Simulation summary

Calculations on orthorhombic Cs₄Zn₂PbSn intermetallic (space group Amm2) with DFT (r2SCAN) yield a conduction-band effective mass of 0.66 m_0.

Calculations on LaCe2GeN5 (space group I4/mcm) with DFT (r2SCAN) yield a conduction-band effective mass of 12.00 m_0.

With r2SCAN+rVV10, we obtain for orthorhombic lithium magnesium gallium bromide LiMgGa₂Br₅ (space group Cmc2₁) a conduction-band effective mass of 0.71 m_0.

With DFT (r2SCAN), we obtain for rhombohedral Ba₂PrSbO₆ (space group R3̄) a conduction-band effective mass of 0.52 m_0.